formula  case  theory  remark  result
unsupported 5-cation-layer (111) slab cleaved from ferroelectric o-Hf₀.₅Zr₀.₅O₂ (Pca21)  polar axis along c, alternating Hf and Zr planes, 2 H₂O adsorbed per 45 Å² surface cell on each side  r2SCAN on r2SCAN+rVV10 geometries  not checked against measurements; includes the effect of the field from its faces' net charge  slab energy in excess of the bulk crystal and free H₂O at 0 K, divided by the total area of both surfaces 0.443 J/m²; relative energy (references: bulk monoclinic P21/c and free H₂O, 0 K) 180.1 meV per cation
free-standing (112) slab of tetragonal (P42/nmc) HfO₂ with 8 cation layers  indexed with a = 3.6 Å, b = 3.6 Å, c = 5.2 Å, 3 × (O → 2 F) per 36 Å² surface cell on each side  one-shot HSE06 on r2SCAN+rVV10 orbitals and geometries  not checked against measurements; the film left that phase as it relaxed, and what it became depends on the search  slab excess energy over the bulk crystal and isolated HF and H₂O at 0 K, divided by the combined area of both faces -1.220 J/m²; E_rel w.r.t. bulk monoclinic P21/c, HF(g) and H₂O(g) at 0 K -190.6 meV per cation; reaction energy ΔEr of the pristine film with HF, releasing H₂O, per O replaced by 2 F (negative if favourable) -2.204 eV
unsupported 8-cation-layer (101) slab cleaved from ferroelectric o-ZrO₂ (Pca21)  polar axis c, with 1 × (O²⁻ added on the positive face and O²⁻ taken off on the negative face) per 37 Å² cell  LDA on r2SCAN+rVV10 geometries  not checked against measurements; includes the effect of the field from its faces' net charge  surface excess energy per unit area relative to the parent crystal, averaged over both sides 1.918 J/m²; ΔE vs. bulk monoclinic (P21/c) 595.0 meV per cation; per-pair energy of adding charges to the surfaces of the bare film (negative means energetically favourable) -0.485 eV